{"formula": "amorphous WO3, OH coverage 4.1 nm⁻² (native WOx model)", "case": "reaction [C2H5O]* + MoO2Cl2 → Cl* + [C2H5O]MoO2Cl at a full inhibitor layer of ethanol (bound by EtOH + OH* → C2H5O* + H2O; 3.4 per nm²), lateral cell area: 1.46 nm²", "xc": "r2SCAN+rVV10", "remark": "not checked against measurements; from a constrained structure, not a true saddle; one patch of a glass that a learned potential made; the products lie above the transition state", "transition-state energy (relative to the separated reactants) [eV]": 1.32}
{"formula": "bare (111) face of copper", "case": "reaction Hf(MeCp)2Me(OMe) → Hf(MeCp)2(OMe)* + Me* (Hf(MeCp)2Me(OMe) = methoxo(methyl)bis(methylcyclopentadienyl)hafnium) at a full inhibitor layer of 3-hexyne (bound by hexyne → C6H9* + ½ H2; 2.7 per nm²), lateral cell area: 1.48 nm²", "xc": "r2SCAN+rVV10", "remark": "not checked against measurements; an unconfirmed saddle; the inhibitors move aside, over an unknown barrier", "transition-state energy (relative to the separated reactants) [eV]": 2.22, "activation barrier (from the adsorbed state) [eV]": 2.94, "shift of the transition-state energy by the inhibitor (inhibited less uninhibited surface, each at its best site) [eV]": 2.85}
{"formula": "bare (110) face of tungsten", "case": "reaction [C5H14NSi]* + HfCp2Cl2 → Cl* + [C5H14NSi]Hf(C5H5)2Cl* (HfCp2Cl2 = dichlorobis(cyclopentadienyl)hafnium) at a full inhibitor layer of (dimethylamino)trimethylsilane (bound by SiMe3(NMe2) → SiC5H14N* + ½ H2; 2.0 per nm²), lateral cell area: 1.48 nm²", "xc": "rev-vdW-DF2//r2SCAN+rVV10", "remark": "not checked against measurements; the top may be a constrained point on the way into the layer", "transition-state energy (relative to the separated reactants) [eV]": 0.85, "activation barrier (from the adsorbed state) [eV]": 1.36}
{"formula": "fluorosilicate glass (SiOF) with 7% F (modelled as Si36F8O68)", "case": "reaction Si-F + HF → Si-F + HF of one molecule with one Si-F bond, lowest found in a search over such bonds", "xc": "r2SCAN+rVV10", "remark": "barely checked against measurements; the glass is a bond-switching model; probably about 0.2 eV too low, to judge by coupled cluster on molecules", "transition-state energy (relative to the free gas and the empty glass) [eV]": 0.95}
{"formula": "organosilicate glass (SiCOH) with CH2 as a quarter of its bridges (modelled as Si32C16O48H32)", "case": "reaction Si-C + HCl → Si-Cl + H-C of one molecule with one Si-C bond, at one 1.84 Å bond picked as typical, with the attacked Si bonded to 3 O and 1 C, and the leaving C to 2 H and 2 Si at angles of 105°, 106° and 132° to the bond", "xc": "r2SCAN+rVV10", "remark": "barely checked against measurements; the glass is a bond-switching model; probably about 0.2 eV too low, to judge by coupled cluster on molecules", "transition-state energy (relative to the free gas and the empty glass) [eV]": 1.65, "activation barrier (from the molecule's lowest state beside the bond) [eV]": 2.02}
{"formula": "a-Al2O3 with a surface OH coverage of 7.2 per nm²", "case": "reaction O-H* + MoOCl4 → O-MoOCl3* + HCl at a full inhibitor layer of butylphosphonic acid (bound by BuPO3H2 + OH* → PC4H10O3* + H2O; 5.4 per nm²), less one molecule per cell,, lateral cell area: 1.11 nm²", "xc": "rev-vdW-DF2//r2SCAN+rVV10", "remark": "not checked against measurements; from a constrained structure, not a true saddle; one patch of a glass that a learned potential made; the reference layer relaxed to a lower form; the slab has a lower form; the true top may be higher", "transition-state energy (relative to the separated reactants) [eV]": 1.18, "activation barrier (from the adsorbed state) [eV]": 2.00, "shift of the transition-state energy by the inhibitor (inhibited less uninhibited surface, each at its best site) [eV]": 2.17}
{"formula": "amorphous SiO2 with 4.1 OH per nm²", "case": "reaction O-H* + Mo(cht)(CO)3 → O-Mo(CO)3(cht·H)* (Mo(cht)(CO)3 = tricarbonyl(cycloheptatriene)molybdenum) at a full inhibitor layer of butylphosphonic acid (bound by BuPO3H2 + OH* → PC4H10O3* + H2O; 3.4 per nm²), less one molecule per cell,, 1.45 nm² cell", "xc": "HSE06-D3(BJ)//r2SCAN+rVV10", "remark": "not checked against measurements; one patch of a glass that a learned potential made; the slab has a lower form", "transition-state energy (relative to the separated reactants) [eV]": 0.66, "activation barrier (from the adsorbed state) [eV]": 1.38, "shift of the transition-state energy by the inhibitor (inhibited less uninhibited surface, each at its best site) [eV]": 0.69, "reaction energy (from the separated reactants to the adsorbed products) [eV]": 0.62}
{"formula": "bare (0001) face of ruthenium", "case": "reaction HfCp(NMe2)3 → Hf(C5H5)(NMe2)2* + NMe2* (HfCp(NMe2)3 = (cyclopentadienyl)tris(dimethylamido)hafnium) at a full inhibitor layer of (dimethylamino)trimethylsilane (bound by SiMe3(NMe2) → SiC5H14N* + ½ H2; 1.9 per nm²), lateral cell area: 1.57 nm²", "xc": "r2SCAN+rVV10", "remark": "not checked against measurements; from a constrained structure, not a true saddle; the inhibitors move aside, over an unknown barrier", "transition-state energy (relative to the separated reactants) [eV]": 1.49, "activation barrier (from the adsorbed state) [eV]": 1.74, "shift of the transition-state energy by the inhibitor (inhibited less uninhibited surface, each at its best site) [eV]": 3.97}